Simulation summary

crystal	space group	theory	heat of formation [eV per atom]
FeCuTmSrO₅	P4mm, No. 99	r2SCAN+U	-2.52